Calculated properties

r2SCAN meta-GGA gives Zn in an interstitial position (Zn_i) in ordered In0.5Al0.5P [P-4m2] a distance from the Zn atom to its nearest neighbour, Al (charge 0) of 2.53 Å.